{"formula": "Cd2AuGaTe2S2", "sg": "Cm, monoclinic", "xc": "r²SCAN+rVV10", "net magnetization [μ_B/atom]": 0.00}
{"formula": "Ag4O3", "sg": "I4_1/amd, tetragonal", "xc": "DFT-r2SCAN", "remark": "the magnetic order is undecided", "net magnetization [μ_B/atom]": 0.00}
{"formula": "Cu2MgSiSe4", "sg": "I-42m, tetragonal", "xc": "r²SCAN+rVV10", "net magnetization [μ_B/atom]": 0.00}
{"formula": "NiTeO3", "sg": "Pnma, orthorhombic", "xc": "DFT-HSE06", "net magnetization [μ_B/atom]": 0.00}
{"formula": "MoCd8Zn7Si16P32", "sg": "I-4, tetragonal", "xc": "DFT-r2SCAN", "net magnetization [μ_B/atom]": 0.00}
{"formula": "AgIrTe4", "sg": "P2/m", "xc": "DFT-r2SCAN", "net magnetization [μ_B/atom]": 0.00}
{"formula": "zinc blende GeSi", "xc": "r²SCANh", "net magnetization [μ_B/atom]": 0.00}
{"formula": "Ca2CuGa3", "sg": "Cm, monoclinic", "xc": "DFT-r2SCAN", "net magnetization [μ_B/atom]": 0.00}
{"formula": "1T'-TaTe2", "xc": "r²SCAN+rVV10", "net magnetization [μ_B/atom]": 0.00}
{"formula": "MgZr4N5", "sg": "I4/m", "xc": "DFT (LDA)", "net magnetization [μ_B/atom]": 0.00}
{"formula": "NaTeF5", "sg": "Pnma, orthorhombic", "xc": "r²SCAN+rVV10", "net magnetization [μ_B/atom]": 0.00}
{"formula": "RbCu2Sb2", "sg": "I4/mmm, tetragonal", "xc": "r²SCAN+rVV10", "net magnetization [μ_B/atom]": 0.00}
{"formula": "La5Zr3N8", "sg": "R-3m, rhombohedral", "xc": "DFT-r2SCAN", "net magnetization [μ_B/atom]": 0.00}
{"formula": "HfTi2O", "sg": "Cmmm, orthorhombic", "xc": "DFT-r2SCAN", "net magnetization [μ_B/atom]": 0.00}
{"formula": "Sc2SiS", "sg": "I41/amd", "xc": "DFT-r2SCAN", "net magnetization [μ_B/atom]": 0.00}
{"formula": "Ti6SnBi", "sg": "Amm2, orthorhombic", "xc": "DFT-r2SCAN", "remark": "the magnetic order is undecided", "net magnetization [μ_B/atom]": 0.00}
{"formula": "BN", "sg": "P63/mmc", "xc": "HSE06+D3", "net magnetization [μ_B/atom]": 0.00}
{"formula": "MgFeGaO4", "sg": "P4_122, tetragonal", "xc": "DFT-r2SCAN", "net magnetization [μ_B/atom]": 0.00}
{"formula": "B20 CoSi", "xc": "DFT (LDA)", "net magnetization [μ_B/atom]": 0.00}
{"formula": "Ba8CuZn7As8F8", "sg": "I-4m2, tetragonal", "xc": "r²SCANh", "net magnetization [μ_B/atom]": 0.00}
{"formula": "Ag3BiTe4", "sg": "C2/m, monoclinic", "xc": "r²SCAN+rVV10", "net magnetization [μ_B/atom]": 0.00}
{"formula": "LuTiSb", "sg": "I4/mmm", "xc": "DFT-r2SCAN", "net magnetization [μ_B/atom]": 0.00}
{"formula": "TlInS2-III", "xc": "HSE06+D3", "net magnetization [μ_B/atom]": 0.00}
{"formula": "MnTiSe4", "sg": "P2/m", "xc": "r²SCAN+rVV10", "remark": "the magnetic order is undecided", "net magnetization [μ_B/atom]": 0.51}